- CuSn2As3 [Cc, #9]: r²SCAN+D3(BJ) formation energy -0.1 eV/atom
- Sc4MgCdS8 [F-43m, #216]: DFT (r2SCAN) formation energy -2.0 eV/atom
- NbMo2C3 [P-62c, #190]: DFT-PBEsol formation energy -0.2 eV/atom
- Sr5Au2O8 [I4/mmm, #139]: DFT (r2SCAN) (remark: doubtful: two programs disagree under PBEsol) formation energy -2.2 eV/atom
- Sn2Si3 [I-4m2, #119]: hybrid DFT (HSE06) formation energy 0.2 eV/atom
- MgCu2In [P63/mmc, #194]: DFT (LDA) (remark: doubtful: it includes the strain energy of another functional's geometry) formation energy -0.1 eV/atom
- Y6Ni3PtAg6 [P-6, #174]: SevenNet-0 (machine-learned potential) formation energy -0.5 eV/atom
- Ti5W [Cmmm, #65]: hybrid DFT (HSE06) formation energy 0.1 eV/atom
- La2Pd4P3 [I-4m2, #119]: DFT (r2SCAN) formation energy -1.2 eV/atom
- FeNi4Zn3 [P4/mmm, #123]: MS1 formation energy -0.2 eV/atom
- Sc5Al3N8 [P4mm]: DFT (LDA) (remark: doubtful: it includes the strain energy of another functional's geometry) formation energy -2.2 eV/atom
- Al2SnTe [I-42d]: SevenNet-0 (machine-learned potential) formation energy -0.1 eV/atom
- Sr3Cu2In4 [C2/m, #12]: AM05 (remark: doubtful: it includes the strain energy of another functional's geometry) formation energy -0.3 eV/atom
- Mg2ZnV2O8 [C2/m, #12]: RPA@r²SCAN formation energy -2.5 eV/atom
- MnAlSi [P4/nmm, #129]: DFT (r2SCAN) (remark: doubtful: it includes the strain energy of another functional's geometry) formation energy -0.3 eV/atom
- HfAuIn [P-6m2]: DFT (r2SCAN) formation energy -0.4 eV/atom
- MnZnF4 [P21/c]: DFT (r2SCAN) (remark: not the ground state) formation energy -2.8 eV/atom
- FrLuS2 [R-3m, #166]: r²SCAN+SOC formation energy -2.1 eV/atom
- W2Mo3S10 [Cm, #8]: r²SCAN+rVV10 formation energy -1.0 eV/atom
- NbCu2 [P63/mmc, #194]: PET-MAD-S 1.6 (machine-learned potential) formation energy 0.0 eV/atom
- Ni5Al3 [Cmmm, #65]: DFT (r2SCAN) formation energy -0.6 eV/atom
- BaAl2S4 (barium thioaluminate) [P4/nbm, #125]: r²SCAN+SOC (remark: doubtful: it includes the strain energy of another functional's geometry) formation energy -1.8 eV/atom
- FePt6 [Immm]: MS-PBEl (remark: doubtful: it includes the strain energy of another functional's geometry) formation energy -0.1 eV/atom
- Ca3InGa [Cmcm, #63]: hybrid DFT (HSE06) (remark: doubtful: it includes the strain energy of another functional's geometry) formation energy -0.4 eV/atom